First-principles data

gas-phase reaction e + HfI2 → HfI + I⁺ + 2e; CCSD(T)//ωB97X-D3(BJ) (remark: not checked against measurements; includes a large, rough spin-orbit shift); thermochemical threshold at 0 K: 13.95 eV
Cl⁻ + ZrCl3(AsH3)⁺ ion-pair channel of gas-phase ZrCl4(AsH3) under electron impact; PBE0-D3(BJ)//ωB97X-D3(BJ) (remark: not checked against measurements); thermochemical threshold at 0 K: 7.61 eV
gas-phase ion-pair formation e⁻ + GaCl(NMe2) → GaCl⁻ + NMe2⁺ + e⁻; ωB97M-V//ωB97X-D3(BJ) (remark: not checked against measurements; a ground state's spin is unsure; the ion is taken intact, though it has a lower isomer); thermochemical threshold at 0 K: 9.40 eV
gas-phase ion-pair formation e⁻ + NiCp(allyl) → Ni(allyl)⁺ + Cp⁻ + e⁻; PBE0-D3(BJ)//ωB97X-D3(BJ) (remark: not checked against measurements); thermochemical threshold at 0 K: 8.77 eV